Calculated properties

[r²SCAN+rVV10] Cd3BeSe4 [No. 215]: one-dimensional rms displacement of Cd atoms at 0 K = 0.046 Å, one-dimensional rms displacement of Be atoms at 0 K = 0.073 Å, one-dimensional rms displacement of Se atoms at 0 K = 0.044 Å
[r²SCAN] Ru4Al3B2 [No. 123]: one-dimensional rms displacement of Ru atoms at 0 K = 0.031 Å, one-dimensional rms displacement of Al atoms at 0 K = 0.047 Å, one-dimensional rms displacement of B atoms at 0 K = 0.058 Å